Computed values

- KH3Cu2Se2O10 (space group C2/m), neutral vacancy on the H sublattice (V_H) (2-fold site), 36-atom host supercell: LDA (remark: doubtful) net spin moment of the cell 0.000 μB, largest spin moment on one atom 0.000 μB
- intermetallic ZrTiSn, (001) slab, film thickness ~8 Å, plane indexed on the ordered lattice: GGA-PBEsol density of states within about 0.2 eV of the Fermi level 1.360 states/eV per atom, spin polarisation near the Fermi level -12.34 %, largest spin moment on one atom 0.266 μB
- yttrium rhodium fluoride (YRhF6) (space group R-3): r2SCAN0 calculated widest gap near the Fermi level 5.721 eV, calculated gap between filled and empty levels 5.721 eV
- antiperovskite Ca3TlN, Na substitutional on Ca (Na_Ca), 1 out of 24: PET-MAD-S 1.6 (machine-learned potential) substitution energy 1.45 eV